When La3Y2Sc4Ga6 [F222] is calculated with r2SCAN, the average distance from Y to its 8 nearest neighbors is 3.077 Å.